DFT (r2SCAN) predicts that Ca$_{2}$Pt$_{4}$AlSi$_{3}$ in C222 (spin-unpolarized) has a volume of 17.6 Å³/atom.
DFT (r2SCAN) gives a (001)-oriented surface of LaMnSi in P4/nmm (remark: on (001), next to La) an energy of NH3's fragments side by side in r2SCAN of -1.60 eV.
hybrid DFT (HSE06) predicts that a neutral O vacancy in Mg3Nb6O11 in P-3m1 (O-rich) has a defect formation energy of 5.15 eV.
DFT (r2SCAN) predicts that a (211)-oriented surface of CsCl-type TmCd in Pm-3m has a surface energy of 1.24 J/m2.
hybrid DFT (HSE06) predicts that Cd$_{3}$SiO$_{5}$ in P4/nmm has a calculated least direct gap of 2.52 eV, a calculated band gap with spin-orbit coupling of 2.52 eV, a density of 6.34 g/cm³ and an energy above competing phases of 2 meV/atom.
DFT (r2SCAN) predicts that a (001)-oriented surface of Sm$_{3}$Pd$_{2}$Ge$_{3}$ in Cmcm has a surface energy of 1.10 J/m2.
the study of a defect (r2SCAN+rVV10, against HSE06's band edges, with one trapped carrier's self-interaction removed) gives substitutional Li on the Mg site in Mg$_{2}$TeSe in R3m a defect's formation energy in mid-gap, under the growth that favours it of 0.39 eV.
r2SCAN+rVV10 gives Tb$_{3}$Dy$_{2}$Se$_{6}$ in C2/m an energy of formation of -2.18 eV/atom.
r2SCAN+rVV10 gives Dy$_{2}$SeS in R3m (remark: 4f levels left out) a calculated band gap of 0.00 eV.
r2SCANh predicts that Ga$_{35}$AlN$_{36}$ in P3m1 has a calculated band gap with spin-orbit coupling of 3.19 eV, a density of 6.09 g/cm³ and an energy above competing phases of 0 meV/atom.
the study of a defect (r2SCAN+rVV10, against HSE06's band edges) gives Au in an interstitial position in BiIn$_{3}$S$_{4}$ in Cc a defect's formation energy in mid-gap, under the growth that favours it of 0.37 eV and an interstitial's formation energy in mid-gap, from its element of 0.27 eV.
DFT (r2SCAN) gives TaNb$_{2}$W$_{2}$ in I4/mmm a density of 14.33 g/cm³, an energy above competing phases of 14 meV/atom, a cohesive energy of 7.41 eV/atom and a states at Fermi level of 0.88 per eV per atom.
DFT (r2SCAN) gives MgSi$_{23}$ in Pm-3n a volume of 22.1 Å³/atom.
an estimate of Ce³⁺'s light (r2SCAN+U ΔSCF and a learned potential's force constants) gives NaGdGeO$_{4}$ in Pnma an estimated Stokes shift of Ce³⁺ of 0.52 eV and an estimated width of each of Ce³⁺'s two emission bands at 300 K of 318 meV.
r2SCAN+rVV10 predicts that CdI2-type MnI$_{2}$ has a volume of 33.6 Å³/atom.
a hydrogen-like model (on r2SCAN's band mass) gives interstitial H in InAlN2 in Pna21 (remark: a hydrogen-like estimate) a defect's donor level, below the conduction-band bottom of 0.03 eV and a defect's deepest level, from the nearer band edge of 0.03 eV.
DFT (r2SCAN) gives x-Ca$_{2}$SiO$_{4}$ a net moment of 0.00 μB/atom.
hybrid DFT (HSE06) predicts that CaIn$_{2}$O$_{4}$ in Fd-3m has a calculated band gap of 3.57 eV. Measurements on CaIn2O4 (Pnma) find a band gap of 3.2 eV (powder, approximate, RuO2-loaded photocatalyst).
DFT (LDA) predicts that SrAu$_{2}$Ge$_{2}$ in I4/mmm has a shear modulus of 30 GPa and a Young's modulus of 82 GPa.
DFT (r2SCAN) predicts that PaMnSi in Pnma has a bulk modulus of 102 GPa.
r2SCAN+rVV10 predicts that Cd3Nb(H2PO3)8·4H2O in P1 has a density of 2.96 g/cm³, an energy above competing phases of 52 meV/atom and a cohesive energy of 4.19 eV/atom.
DFT (r2SCAN) gives Fe$_{6}$Ga in C2/m an energy of formation of -0.07 eV/atom.
the study of doping limits (r2SCAN, against HSE06's band edges) predicts that LaAuO$_{2}$ in P6$_{3}$/mmc has a n-type doping limit below the conduction-band bottom of 1.26 eV and a p-type doping limit above the valence-band top of 0.41 eV.
an estimate of Ce³⁺'s light (r2SCAN+U ΔSCF and a learned potential's force constants) gives NaBa$_{3}$SbO$_{6}$ in R-3c an estimated Stokes shift of Ce³⁺ of 0.33 eV and an estimated width of each of Ce³⁺'s two emission bands at 300 K of 231 meV.